hexafluorobutadiene adsorbed on bare α-Al2O3(0001), 0.73 intact molecules per nm² by r2SCAN+rVV10 → substrate deformation energy E_def,sub 2.98 eV, adsorbate strain energy (distortion/interaction analysis) 3.38 eV, interaction energy of the deformed adsorbate and surface -7.82 eV, nonlocal dispersion component of E_ads -0.51 eV
wurtzite GaN (P6_3mc), Si_N, energetically preferred configuration in each charge state by DFT-r2SCAN (remark: not checked against measurements) → Ω_rel for q = -1 with EF at the valence-band maximum 18.5 Å^3, ΔV_rel (q = -1, EF = EC) 12.8 Å^3, strain derivative of the defect formation energy, dE_f/dε, for biaxial tension in the (001) plane, q = -1, EF at the VBM -305 meV/%, formation energy strain slope, uniaxial tension ∥ [100], q = -1, EF − E_VBM = 0 -103 meV/%